## HfO2(001) (monoclinic, clean surface), C atom (bonded to 2 C and F) of intact adsorbed hexafluorobutadiene, surface coverage 0.95 nm⁻²
PBEsol ΔSCF on r²SCAN+rVV10 geometries results
remark: not checked against measurements; the surface is metastable, as it has a lower form; at best metastable, as a reacted form is lower; a bond of the surface opens
core-level C 1s binding-energy shift (relative to C bonded to 2 C and F in gaseous C4F6): -1.35 eV

## (0001) surface of β-Si3N4 with OH and NH coverages of 6.0 and 6.0 nm⁻², C atom (in C11H24N3Zr; bonded to 3 H and N; one of 6 alike) of reacted ZrCp(NMe2)3 (turned into C11H24N3Zr (with H from the slab, on O)), surface coverage 0.67 nm⁻²
r²SCAN ΔSCF on r²SCAN+rVV10 geometries results
remark: not checked against measurements; the surface is metastable, as it has a lower form; other products may be lower
core-level C 1s binding-energy shift (relative to C bonded to 3 H and N in gaseous ZrCp(NMe2)3): -0.18 eV
initial-state part of the C 1s shift (relative to C bonded to 3 H and N in gaseous ZrCp(NMe2)3): 0.62 eV
final-state (screening) part of the C 1s shift (relative to C bonded to 3 H and N in gaseous ZrCp(NMe2)3): -0.80 eV

## α-cristobalite SiO2(101) with 2.4 OSiMe3 and 2.4 OH per nm², C atom (in C10H10Ni; bonded to H and 2 C, and to C of the surface) of reacted NiCp2 (turned into C11H13Ni (with CH3 from the slab, on Si)), coverage 0.61 per nm²
r²SCAN ΔSCF on r²SCAN+rVV10 geometries results
remark: not checked against measurements; one of several forms of this termination; other products may be lower
core-level C 1s binding-energy shift (relative to C bonded to 4 H in gaseous CH4): -1.34 eV
initial-state part of the C 1s shift (relative to C bonded to 4 H in gaseous CH4): 0.76 eV
final-state (screening) part of the C 1s shift (relative to C bonded to 4 H in gaseous CH4): -2.10 eV